First-principles data

According to r²SCAN+rVV10, the band of the antisymmetric deformation of CH3 bonded to C (4 modes per cell) at the reacting site after the step O-H* + Ru(EtCp)(dmpd) → O-Ru(dmpd)* + EtCpH (dmpd = 2,4-dimethylpentadienyl) on hydroxylated (101) face of α-cristobalite SiO2 with 4.9 OH nm⁻² present as single silanols (1.6 nm² cell) (remark: not checked against measurements; the product may have lower forms) has an integrated IR absorption intensity per cell, polarised along the surface normal of 10 km/mol.

At the GGA-PBEsol level, random substitution of iridium by hafnium in cubic Ir (iridium) in Fm-3m (2.9 per 100 lattice sites) shows an RMS atomic displacement from lattice sites of 0.03 Å and a largest principal strain against the perfect crystal at equal volume, in any cell, uncertain by up to 2 points of 0.1 %.

According to LAK on r²SCAN geometries, a Ga atom (bonded to 5 O; to 4 O without the defect; 2.60 Å from the defect) at interstitial H (charge +1; as a hydroxyl; nearest metals Ga at 2.3 Å, Ga at 2.6 Å, Ga at 2.7 Å, Ga at 3.1 Å and Ga at 3.3 Å) in a-Ga-Zn-O (cation ratio Ga:Zn = 2:1) (remark: such values missed their lab check; a learned potential made the glass; includes a lasting rearrangement of the glass) has a NQCC C_Q for Ga-71 of -23.9 MHz.

According to B3LYP-D4/C-PCM with no outer waters, aqueous [Ru(C2H7NO)2(H2O)2]²⁺ (octahedral, singlet, ligand bound by 2 alcohol OH and 2 amine N, protonated at coordinated alcohol O ×2; ligand, in any protonation state: ethanolamine) has a shortest Ru–N(amine) bond length of 2.090 Å, a longest Ru–N bond to the ligand's amino group of 2.095 Å, a shortest bond length from Ru to the ligand's alcohol OH of 2.135 Å, a longest bond length from Ru to the ligand's alcohol OH of 2.180 Å, a min. Ru–water bond length of 2.147 Å and a longest Ru–O(aqua) distance of 2.199 Å.

At the HSE06 at r²SCAN's lattice level, a pair made of interstitial nitrogen and phosphorus replacing silicon in 4H-silicon carbide (4H polytype, charge +1, C1 symmetry, local vibrational mode: the 3rd highest of 4) (remark: may lie within the host's longitudinal optical band) shows an ω_harm of 1011 cm⁻¹.

At the RPBE level, H migration along the hcp Ru (11-24)[1-100] symmetric tilt GB (remark: the same calculation in r2SCAN missed its lab check) shows a segregation energy relative to the most stable site in bulk Ru (negative = favourable) of -0.35 eV.

According to r²SCAN+rVV10, a t-ZrO2 (101) slab in vacuum (P42/nmc, 6 cation layers) (indexed on a 3.6 × 3.6 × 5.2 Å cell, bare, doped with 2 In for Zr and 1 O vacancy per 45 Å² cell, dopants in the middle layers) (remark: not checked against measurements; the doped film is only metastable) has a mean In ECoN of 6.1, an average In bond length of 2.213 Å, an average q_Bader(In) of 2.00 e, an In–In NN distance of 3.63 Å, a minimum In–oxygen vacancy separation of 4.15 Å and an average change in bond vectors far from the dopants of 0.15 Å.

According to rev-vdW-DF2, one Nb atom filling a single Si vacancy in the top atomic layer of the Si-terminated (021) facet of ZrSi2 (axes c < a < b) (remark: this method missed its lab check on pure metals) has an energy to replace one silicon atom with niobium using the elemental solids as reservoirs of 2.39 eV and a segregation energy ΔE_seg referenced to a like site 5.6 Å beneath the surface (negative values favour this site) of 0.66 eV.